{"formula": "tetragonal TiRh₂Li", "sg": "P4/mmm", "xc": "HSEsol", "atomic volume [Å³ per atom]": 13}
{"formula": "orthorhombic TiNb₃", "sg": "Immm", "xc": "OFR2", "average DOS within approximately ±0.2 eV of the Fermi level [states/eV per atom]": 1.517, "⟨vF⟩ [10⁵ m/s]": 3.518}